{"formula": "H-covered GaN(0001)", "case": "reaction AlCl3(g) + H* → AlCl2* + HCl(g) (exchange with a surface group; the molecule's Cl atom bonds to the surface group's H atom, and the rest of the molecule stays on the surface) at a surface Ga atom, H on three top atoms in four, 1.05 nm² cell", "xc": "rev-vdW-DF2//r2SCAN+rVV10", "remark": "not checked against measurements", "adsorption energy before reaction (negative if bound) [eV]": -1.44, "reaction energy (from the separated reactants to the separated products) [eV]": 0.04, "reaction energy (from the separated reactants to the adsorbed products, before desorption) [eV]": -0.58, "desorption energy of the gaseous product [eV]": 0.62}
{"formula": "a-SiO2 with 4.1 OH/nm²", "case": "etch step (*O)3SiF + H2O(g) → (*O)2SiF(OH) + *OH (H2O breaking the Si-O back bond), one Si at the site coordinated before the step to F at 1.58 Å and O at 1.60, 1.61 and 1.64 Å, 1.45 nm² simulation cell", "xc": "HSE06-D3(BJ)//r2SCAN+rVV10", "remark": "not checked against measurements; one patch of a glass that a learned potential made; one site of one small amorphous model; the reference surface relaxed to a lower form; the surface is metastable, as it has a lower form", "adsorption energy before reaction (negative if bound) [eV]": -0.65, "reaction energy (from the separated reactants to the product) [eV]": -1.46, "reaction energy (from the separated reactants to the product, at the best site found) [eV]": -1.50}